Crystal & Space group & Functional & Result & measured \\
\hline
Y3GaO6 & Cmc21 & PBE0 & electronic dielectric constant 3.64; min ω_opt(Γ) 94 cm-1; highest zone-centre phonon wavenumber with the longitudinal-optical (LO) correction 701 cm-1 & - \\
pyrochlore Y2Hf2O7 & - & PBE0 & electronic dielectric constant 3.95; min ω_opt(Γ) 39 cm-1; highest zone-centre phonon wavenumber with the longitudinal-optical (LO) correction 807 cm-1 & - \\
monoclinic Bi2Te2O5(TeO3)2 & - & r2SCANh & electronic dielectric constant 4.72; min ω_opt(Γ) 22 cm-1; highest zone-centre phonon wavenumber with the longitudinal-optical (LO) correction 794 cm-1 & - \\
monoclinic MgTeO4 & P2/c, No. 13 & DFT-HSE06 & electronic dielectric constant 3.41; min ω_opt(Γ) 165 cm-1; highest zone-centre phonon wavenumber with the longitudinal-optical (LO) correction 871 cm-1 & - \\
HgSc2O4 & C2/m & r2SCANh & electronic dielectric constant 4.79; min ω_opt(Γ) 30 cm-1; highest zone-centre phonon wavenumber with the longitudinal-optical (LO) correction 755 cm-1 & - \\
La4Ga2O9 cuspidine & - & DFT-HSE06 & electronic dielectric constant 3.51; min ω_opt(Γ) 65 cm-1; highest zone-centre phonon wavenumber with the longitudinal-optical (LO) correction 774 cm-1 & - \\
Ag2ZnGeS4 & Pmn21 & DFT-r2SCAN & electronic dielectric constant 6.33; min ω_opt(Γ) 32 cm-1; highest zone-centre phonon wavenumber with the longitudinal-optical (LO) correction 407 cm-1; mean polar phonon frequency 199 cm-1 & - \\
tetragonal Sr5Mn5O13 & P4/m, No. 83 & PBEsol+U, on the structure from r2SCAN+U & electronic dielectric constant 7.51 & - \\
ZnSb2O4 & P42/mbc & DFT-r2SCAN & electronic dielectric constant 4.50; min ω_opt(Γ) 52 cm-1; highest zone-centre phonon wavenumber with the longitudinal-optical (LO) correction 740 cm-1; mean polar phonon frequency 144 cm-1 & - \\
AlGeTe3 & R-3 & DFT-r2SCAN & electronic dielectric constant 10.76 & - \\
monoclinic ZrO2 & P2_1/c, No. 14 & DFT-HSE06 & electronic dielectric constant 4.52; min ω_opt(Γ) 103 cm-1; highest zone-centre phonon wavenumber with the longitudinal-optical (LO) correction 817 cm-1 & ZrO2 (phase not stated): electronic permittivity 4.8 (refractive index squared) \\
monoclinic Gd2W2O9 & P2_1/c, No. 14 & HSE06, on the structure from r2SCAN+U & electronic dielectric constant 4.46 & - \\